- intermetallic Ti8Mo2NiPt [I4/mmm], under biaxial strain of -0.75% in the (100) plane: HSE calculated bandgap 0.00 eV
- scandium indium telluride (ScInTe2) [P63/mmc]: DFT-LDA (remark: without LO-TO splitting) highest optical phonon frequency at Γ 256 cm⁻¹